Calculated properties

Compound; Symmetry; Case; Functional; Remark; Result; measured
trigonal GeSSe; #156; +2% uniaxial strain along [11-20]; DFT (LDA); -; "density of states within about 0.2 eV of the Fermi energy 0.213 states/eV per atom; E_strained − E_unstrained 2.403 meV per atom; uniaxial stress σ (positive in tension) 1.903 GPa"; -
FePt2Ni9; Cmmm; +3% biaxial strain in the (001) plane; DFT-PBE; -; "maximum first-shell Fe–neighbour separation r_max 2.642 Å; out-of-plane strain normal to (001) -3.813 %"; -
Mg3ZnO4; Pm-3m; -; PBE+D3; -; calculated smallest direct gap 3.227 eV; -
trigonal Al5GaP6; #157; -0.8% biaxial strain in the (0001) plane; GFN1-xTB (tight binding); -; cell volume per atom 21.3 Å^3/atom; -
trigonal InGa5Al2Se8; #156; -3% biaxial strain in the (0001) plane; PBE+D3(BJ); -; out-of-plane strain normal to (0001) 1.717 %; -
trigonal MgZn2S2Se; #156; -; GLLB-SC; -; calculated smallest direct gap 3.087 eV; -
orthorhombic MnCu3; #65; +0.75% uniaxial strain along [010]; DFT-PBEsol; not the ground state; "maximum first-shell Cu–neighbour separation r_max 2.578 Å; mean lateral strain ε_lat -0.302 %"; -
SnGeSe4; -; 2D form, -1.2% biaxial strain in its plane; DFT-PBE; -; E_vac − E_CBM 5.48 eV; -
hexagonal WZrSe4; #187; -; DFT-r2SCAN; -; calculated band-gap energy 0.00 eV; -
2H-WTe2; P63/mmc; -; r2SCAN+rVV10; -; "ρ_calc 9.458 g/cm3; average nearest-neighbour interatomic distance 2.723 Å; cell length a 3.539 Å; c lattice constant 14.21 Å; average of the 3 shortest interatomic distances from the Te site 2.723 Å"; WTe2 (orthorhombic, Pmn21): density = 9.43 g/cm³ (298 K)
trigonal AgIn; #156; -0.8% uniaxial strain along [0001]; revPBE; -; avg. Fermi velocity vF 9.416 10⁵ m/s; -
Zn2As2O7; C2/m; on the lattice of Zn2V2O7; DFT (LDA); -; direction-averaged hole mass mh (harmonic mean) 1.359 m₀; -